Compound  Symmetry  Case  Functional  Remark  Result
monoclinic hafnium oxide  P2_1/c  Ca–vacancy complex (Ca_Hf–Vac_O), on O bonded to 3 Hf at 2.08 Å on average, magnetization 0 μB per cell at charge +2 and 1 μB per cell at charge +1, not the lowest-energy form at charge +1  HISS  one charge is never the lowest (negative U); such barriers missed their lab check, and real ones can be far lower  Marcus barrier for electron capture in charge state +2 0.12 eV
α-quartz SiO2  P3221  C on Si's site next to Ge on Si's site, net spin 1 μB at charge +1 and 0 μB at charge 0  DFT-r2SCAN  other motions may carry the capture; one vibration describes it poorly; from an extrapolated curve; such barriers missed their lab check, and real ones can be far lower  Marcus barrier for electron capture in charge state +1 2.27 eV
m-zirconia  -  Zr-site Fe, spin magnetic moments of 5 and 4 μB in charge states -1 and -2, respectively  DD-r2SCAN  the host also self-traps holes; such barriers missed their lab check, and real ones can be far lower  non-radiative hole-capture barrier by Marcus theory, starting from charge state -2 2.29 eV
diamond cubic Si  Fd-3m  Ge on Si's site next to Se on Si's site, net spin 1 μB at charge +1 and 0 μB at charge 0  HISS  such barriers missed their lab check, and real ones can be far lower  Marcus barrier for electron capture in charge state +1 0.51 eV
β-silicon carbide  -  Si-site Mg, spin magnetic moments of 2 and 1 μB in charge states 0 and -1, respectively  DD-r2SCAN  the carrier changes its orbital on the way; such barriers missed their lab check, and real ones can be far lower  Marcus barrier for electron capture in charge state 0 1.22 eV; non-radiative hole-capture barrier by Marcus theory, starting from charge state -1 0.27 eV